Calculated properties

SiClOCH3 adsorbed on the Si-terminated NbSi2(10-12) surface
functional: r2SCAN+rVV10//rev-vdW-DF2
remark: the same calculation in rev-vdW-DF2 missed its lab check
ΔE_f (references: CH4(g), H2O(g), SiH4(g), HCl(g), H2(g)): -1.31 eV

hexagonal gallium mononitride, Y dopant on a Ga site, charge 0, atom: N with 3 Ga at 1.91 to 1.92 Å and 1 Y at 2.18 Å, 2.2 Å from the defect
functional: r²SCAN
ground-state q_Bader(N): -1.69 e
change in N Bader charge relative to the perfect crystal: -0.08 e

CH3N(CH2)CH3* → CH3N(CH)CH3* + H* on Al/Ni-terminated NiAl(110)
functional: RPBE//rev-vdW-DF2
remark: not checked against measurements
energy of reaction with all species adsorbed separately: 0.37 eV

low-density amorphous structure of InGaZnO4 at 5.24 grams per cubic centimetre, O atom (neighbours Ga at 2.00 Å (which has 5 O), Zn at 2.03 Å (5 O), Zn at 2.08 Å (4 O), In at 2.10 Å (4 O); 2.91 Å from the defect) at an O vacancy (charge +2; the missing O was bonded to 1 In, 1 Ga and 1 Zn; nearest metals In at 2.6 Å, Zn at 2.9 Å and Zn at 3.4 Å)
functional: r2SCAN ΔSCF
remark: not checked against measurements; a learned potential made the glass; includes a lasting rearrangement of the glass; without the cell's charged background, about 0.2 eV higher per unit of positive charge
O 1s core-level binding energy shift relative to the O average in the defect-free film: 0.65 eV

Co(CO) adsorbed on the Si-terminated CoSi2(111) surface
functional: RPBE//rev-vdW-DF2
remark: the same calculation in rev-vdW-DF2 missed its lab check
formation energy referenced to solid Co and gas-phase CH4, H2O and H2: 0.65 eV

NiAs-type NbS in P63/mmc, r2SCAN structure
functional: HSE
remark: the lattice has imaginary phonons at 295 K in one or more functionals
ballistic conductance per unit area across the (0001) plane: 0.856 ×10¹⁵ S/m²
ballistic conductance per unit area across the (10-10) plane: 0.995 ×10¹⁵ S/m²
ballistic conductance per unit area across the (11-20) plane: 0.999 ×10¹⁵ S/m²
ballistic conductance per unit area across the (10-11) plane: 0.977 ×10¹⁵ S/m²

an isolated pair of neutral K and Sn atoms, lowest electronic state found, relative to the separate atoms
functional: scalar-relativistic r2SCAN
remark: not checked against measurements
interaction energy at a separation of 2 Å: 4.229 eV
interaction energy at a separation of 2.2 Å: 1.849 eV
interaction energy at a separation of 2.4 Å: 0.229 eV
interaction energy at a separation of 2.6 Å: -0.719 eV
interaction energy at a separation of 2.8 Å: -1.236 eV

wurtzite ZnO in P63mc, Al on Zn's site, with the pure elements as reservoirs
functional: rev-vdW-DF2 with HSE06 band edges
remark: not checked against measurements
defect formation enthalpy with the Fermi energy at midgap: -4.59 eV
equilibrium charge state for a mid-gap Fermi level: 1 e

amorphous indium zinc oxide (In:Zn = 1:3 in atomic ratio) with interstitial hydrogen, independent structural model 5 with 153 atoms
functional: HSE06 + transition-state theory with r2SCAN prefactors
remark: a learned potential made the glass; the activation energy is too high, to judge by measurements; the highest saddle's energy is only estimated
Arrhenius activation energy of the defect diffusivity (q = +1, 100–400 °C): 1.33 eV
log₁₀(D₀ / cm² s⁻¹) for charge state +1, 100–400 °C: -1.6

one ruthenium adatom on a 1×1 commensurate silver overlayer two atomic layers thick on Mo(110)
functional: transition-state theory on PBEsol with r2SCAN+rVV10's prefactor
remark: not checked against measurements; the added element's arrangement is assumed
jump rate per path along the easiest diffusion direction at 25 °C: 4000 s⁻¹
jump rate per path along the easiest diffusion direction at 100 °C: 240000 s⁻¹
jump rate per path along the easiest diffusion direction at 250 °C: 2.7e+07 s⁻¹
jump rate per path along the easiest diffusion direction at 400 °C: 3.6e+08 s⁻¹

hydroxylated α-Al2O3(0001) surface with 15.3 bridging OH groups per nm², O atom (bonded to W) of intact adsorbed WOF4, surface coverage 0.73 nm⁻²
functional: r2SCAN on r2SCAN+rVV10 geometries
ground-state partial charge on O from Bader analysis: -0.77 e

gas-phase reaction Ru(dmbd)(CO)3 → Ru(dmbd)(CO)2 + CO, dmbd: 2,3-dimethylbutadiene
functional: a collision-limit estimate on PBE0-D3(BJ) with Lindemann falloff
remark: not checked against measurements
log10 of the upper limit to the rate constant in s⁻¹ at 300 °C in 100 Pa of N2: 2.1

gaseous GeCl2(NCMe)⁺, doublet, cation of: (acetonitrile)dichlorogermanium
functional: ωB97X-D3(BJ)
Hirshfeld charge on Ge: 0.56 e
net charge on each Cl atom from Hirshfeld population analysis: -0.01 e
Hirshfeld charge on the acetonitrile ligand: 0.47 e
Hirshfeld spin population on the Ge atom: 0.61
Hirshfeld atomic spin population of each Cl: 0.16
Hirshfeld spin population on the acetonitrile ligand: 0.07

aqueous [NbO(C2O4)(OH)2(H2O)]⁻ ion, distorted octahedral, singlet, ligand bound by 2 carboxyl O; ligand, in any protonation state: oxalate
functional: ωB97M-V/SMD//B3LYP-D4 with no outer waters
Wiberg bond order, Nb–carboxyl O (minimum): 0.42
greatest Wiberg BO of any Nb–O(carboxy) bond: 0.43
WBI for the terminal Nb–oxo bond: 1.84
lowest Wiberg index between niobium and a hydroxo ligand: 0.83
max Wiberg BO for Nb–hydroxo bonds: 0.84
Nb–OH₂ bond order (Wiberg): 0.16

monolayer of NbOBr2 isostructural with NbOI2, relaxed from an initially polar configuration at a biaxial strain of -2%
functional: r2SCAN+rVV10
remark: this method missed its lab check; it has no polar well
polar displacement of the metals along the metal-oxygen chain axis: 0.001 Å

wurtzite cadmium monosulfide, Ti dopant on a Cd site
functional: HSE
remark: this method missed its lab check
highest stable charge state: 2 e
lowest stable charge state q: 0.00 e

amorphous multicomponent oxide with In, Ga and Zn cations in a mole ratio of 1:3:2, O atom (bonded to 2 In and 1 Ga; 3.82 Å from the defect) at interstitial H (charge -1; as a hydroxyl; nearest metals Ga at 2.4 Å, Zn at 2.6 Å, In at 3.0 Å, Ga at 3.1 Å and Zn at 3.3 Å)
functional: r²SCAN
remark: not checked against measurements; a learned potential made the glass; metals trap two of the electrons, and in HSE06 such forms are almost never as stable as charge +1; includes a lasting rearrangement of the glass; without the cell's charged background, about 0.2 eV higher per unit of positive charge; with the core hole its sign may differ
initial-state chemical shift of the O 1s binding energy from its mean in the defect-free film: 0.11 eV
initial-state contribution to the O 1s binding energy shift, referenced to the same atom with no defect present: 0.05 eV

transition state for the insertion reaction TiF4 + SiCl2 → Ti(SiCl2F)F3 in the gas phase, singlet-state reaction
functional: ωB97X-D3(BJ)
magnitude of the imaginary wavenumber: 257 cm⁻¹
net Hirshfeld charge on the first reactant moiety: -0.10 e

a-HfO2 with a surface OH coverage of 6.7 per nm², dichlorobis(cyclopentadienyl)hafnium adsorbed on a full inhibitor layer of (dimethylamino)trimethylsilane (bound by SiMe3(NMe2) + H* → SiC3H9* + C2H7N; 2.5 per nm²), at a gas pressure of 10 Pa, in a 1.19 nm² simulation cell
functional: transition-state theory on ωB97M-V//r2SCAN+rVV10
remark: not checked against measurements; one patch of a glass that a learned potential made; with estimated vibrations
log10 θ_mol,eq (fractional, non-reactive) at 250 °C: -5.5

Ti at the coincidence-site-lattice interface Cu(111)/bcc Ta(110), area per solute 0.78 nm², surface cell ratio 14:10, relative rotation 10.2°, residual Ta strain 3.1% / -2.7%
functional: RPBE
remark: the same calculation in r2SCAN missed its lab check; an idealized interface, with no sites tried inside the Ta; the conductor would break within itself first
free-surface minus interface segregation energy per solute atom (Rice-Wang, negative = embrittling), with the solute on the Cu fracture surface: 0.25 eV

(111)-plane intrinsic stacking fault in a random ZnSe0.75S0.25 solid solution with the zinc blende structure, without solute segregation
functional: r²SCAN
remark: this method missed its lab check
excess energy of the fault per unit area: 16.8 mJ/m²

3C-SiC (F-43m) with P on 0.926% of the C sites (4.5×10²⁰ cm⁻³), periodic array of neutral dopants, at the undoped r2SCAN lattice
functional: r²SCAN
remark: the same calculation in HSE06 missed its lab check
relative SOC correction to m_opt for the undoped host with rigid bands at the same electron concentration n: 0.0 %

pristine Ru(0001), ordered monolayer of the amine C6H7N (R-NH2 → RNH2*, R = phenyl), areal density 3.17 nm⁻², 1-molecule supercell
functional: optB88-vdW on rev-vdW-DF2 geometries
remark: not checked against measurements
grafting energy per molecule from the vapour onto the ungrafted surface (favourable when negative): -1.45 eV

[Zn(NH3)3(OH)]⁺ cation in water, tetrahedral coordination, spin singlet
functional: ωB97M-V/SMD//B3LYP-D4 with no outer waters
HOMO energy: -10.095 eV
lowest unoccupied MO energy (orbital may be spatially diffuse): 0.707 eV
continuum solvation free energy ΔG_solv: -328.8 kJ/mol
dipole moment about the center of mass: 10.76 D